Computed values

We ran rev-vdW-DF2//r²SCAN+rVV10 on the reaction [C7H7N]H* + Hf(NMe2)4 → [C7H7N]Hf(NMe2)3* + HNMe2 (Hf(NMe2)4 = tetrakis(dimethylamido)hafnium) at a full inhibitor layer of p-toluidine (bound by toluidine + OH* → C7H8N* + H2O; 4.2 per nm²) on a-HfO2 (6.7 OH/nm²) (1.19 nm² cell) (remark: not checked against measurements; from a constrained structure, not a true saddle; one patch of a glass that a learned potential made) and found that its apparent barrier (transition state vs. separated reactants) is 4.14 eV and its activation barrier relative to the adsorbed state is 4.73 eV.